Simulation summary

We ran DFT (PBEsol) on HfZr3SnO10 in R3m and found that its atomic volume is 10.8 Å^3/atom. When HfCoSi in Pnma is calculated with DFT (PBEsol), the density of states within about 0.4 eV of the Fermi energy is 0.681 states/eV per atom. When Na2GaI3 in C2/c is calculated with SCAN (remark: doubtful: it includes the strain energy of another functional's geometry), the energy relative to the Immm ordering is -0.433 meV atom⁻¹. When BeCu2TiSe4 in I-42m is calculated with hybrid DFT (HSE06), the calculated minimum vertical band gap is 1.815 eV. When C2H2N2O in Pnma (at a pressure of 2 GPa) is calculated with HSE06+D3, the relative volume change is -11.63 %. When Mo15Sn2Se19 in R-3c (-3% isotropic strain within the (0001) plane) is calculated with DFT (r2SCAN) (remark: without LO-TO splitting), the highest-frequency Γ mode without LO–TO splitting is 313 1/cm. We ran DFT (PBEsol) on LaAg2Ga2 in I4/mmm and found that its density of states within about 0.2 eV of the Fermi energy is 0.557 states/eV per atom. We ran DD-PBE0+SOC on YCuGeS3 in P2_1/m and found that its calculated minimum vertical band gap is 2.155 eV.